With DFT-LDA, we obtain for MgCd2Zn3O6 (P3m1) a calculated E_gap (HOMO-LUMO) of 0.037 eV.
Calculations on Zn_Cd (q = 0) in tetragonal ZnCdO2 (P-4m2) (32 atoms/cell) with DFT-LDA yield a calculated E_gap (HOMO-LUMO) of 0.000 eV.
With AM05, we obtain for Re substituting for Mo in W2MoSi6 (C222) (1 in 4) a calculated E_gap (HOMO-LUMO) of 0.000 eV.
Calculations on Cu_i (q = 0) in trigonal InSc2La3N6 (P3m1) (36 atoms/cell) with DFT (PBE) yield a calculated E_gap (HOMO-LUMO) of 0.000 eV.
With DFT (PBE), we obtain for Ge_B in orthorhombic Al3BSb2As2 (Pmm2) (site fraction 1/4) a calculated E_gap (HOMO-LUMO) of 0.000 eV.
Calculations on orthorhombic InAgSeTe (I212121) with DFT (PBE) yield a calculated E_gap (HOMO-LUMO) of 0.022 eV.
Calculations on In substituting for Si (next to 1 Ge and 3 Si) in Si3Ge2Sn (P3m1) (1 in 12) with DFT (PBE) yield a calculated E_gap (HOMO-LUMO) of 0.000 eV.
With DFT (PBEsol), we obtain for Fe_V in trirutile VTa2O6 (site fraction 1/4) (remark: not the ground state; doubtful: the moment doesn't fit the electron count, so bands are partly filled on this k-mesh) a calculated E_gap (HOMO-LUMO) of 0.000 eV.
Calculations on Sb_Se in rhombohedral HgCdSeTe (R3m) (site fraction 1/7) with rSCAN yield a calculated E_gap (HOMO-LUMO) of 0.000 eV.
With DFT (PBE), we obtain for Cu_i (q = 0) in diamond cubic Si (32 atoms/cell) a calculated E_gap (HOMO-LUMO) of 0.000 eV.
With PBE+D4, we obtain for P_S in rhombohedral HgCdSTe (R3m) (site fraction 1/7) a calculated E_gap (HOMO-LUMO) of 0.000 eV.
With PBE0, we obtain for Sb_Zr in trigonal TiZrS3Se (P3m1) (site fraction 1/4) (remark: doubtful: the moment doesn't fit the electron count, so bands are partly filled on this k-mesh) a calculated E_gap (HOMO-LUMO) of 0.000 eV, a net spin magnetisation per cell of 0.502 Bohr magnetons and a maximum local spin moment of 0.077 Bohr magnetons.
With HSE06 hybrid DFT, we obtain for P_i (q = 0) in trigonal Mg3P2 (P-3m1) (30 atoms/cell) a calculated E_gap (HOMO-LUMO) of 0.000 eV and a maximum local spin moment of 0.138 Bohr magnetons.
With HSE06 hybrid DFT, we obtain for Bi_Sn (site 1 of 2) in orthorhombic Sn2GeSiO8 (Cmm2) (site fraction 1/8) a calculated E_gap (HOMO-LUMO) of 0.418 eV and a maximum local spin moment of 0.143 Bohr magnetons.
With WC, we obtain for trigonal SnPb2S3 (P-3m1) a calculated E_gap (HOMO-LUMO) of 0.000 eV.
With HSE06 hybrid DFT, we obtain for Ta substituting for W (site 1 of 2) in W3MoS8 (P-6m2) (16.7% Ta) (remark: doubtful: the moment doesn't fit the electron count, so bands are partly filled on this k-mesh) a calculated E_gap (HOMO-LUMO) of 0.000 eV, a net spin magnetisation per cell of 0.873 Bohr magnetons and a maximum local spin moment of 0.523 Bohr magnetons.
With HSE06 hybrid DFT, we obtain for N_O (site 3 of 4) in bronze-phase TiO2 (x_N = 6.25%) a calculated E_gap (HOMO-LUMO) of 2.233 eV, a net spin magnetisation per cell of 1 Bohr magnetons and a maximum local spin moment of 0.601 Bohr magnetons.
With PBE+rVV10L, we obtain for V_As (q = 0) (site 2 of 5) in monoclinic Ga4InAs5 (Cm) (30 atoms/cell) (remark: doubtful: the moment doesn't fit the electron count, so bands are partly filled on this k-mesh) a calculated E_gap (HOMO-LUMO) of 0.000 eV.
With RPBE, we obtain for P substituting for Si (site 4 of 6) in SiGe (P3m1) (1 in 18) a calculated E_gap (HOMO-LUMO) of 0.000 eV.
Calculations on V_Sb (q = 0) (site 2 of 2) in rhombohedral GeSb2S4 (R3m) (28 atoms/cell) with DFT-LDA yield a calculated E_gap (HOMO-LUMO) of 0.000 eV.
With DFT (PBE), we obtain for Si_N (next to 1 Ge and 3 Zn) in rhombohedral ZnGeN2 (R3m) (at a (0001) biaxial strain of -0.8% (ordered structure's axes), site fraction 1/14) a calculated E_gap (HOMO-LUMO) of 0.000 eV.
With HSE06@PBE, we obtain for Sn_Al (site 1 of 2) in β-AlF3 (site fraction 1/6) a calculated E_gap (HOMO-LUMO) of 1.278 eV, a net spin magnetisation per cell of 1 Bohr magnetons and a maximum local spin moment of 0.361 Bohr magnetons.
Calculations on N_O (next to 3 Sn) in hexagonal Sn3Zn2O8 (P63mc) (site fraction 1/16) with DFT (PBEsol) yield a calculated E_gap (HOMO-LUMO) of 0.245 eV.
Calculations on V_As (q = 0) (next to 3 Ga and 1 In) in monoclinic Ga2In3As5 (Cm) (30 atoms/cell) with r2SCAN meta-GGA (remark: doubtful: the moment doesn't fit the electron count, so bands are partly filled on this k-mesh) yield a calculated E_gap (HOMO-LUMO) of 0.000 eV.